Calculated properties

RbAc6P5Te2 [R-3m, #166] was studied in HSE06 hybrid DFT, where its bandgap calculated with spin–orbit coupling (SOC) equals 0.60 eV and its energy relative to competing phases equals 27 meV per atom. Li6TaSb17O48 [P1] was studied in HSE06 hybrid DFT, where its bandgap calculated with spin–orbit coupling (SOC) equals 3.29 eV, its theoretical density equals 6.24 g/cm³ and its energy relative to competing phases equals -1 meV per atom.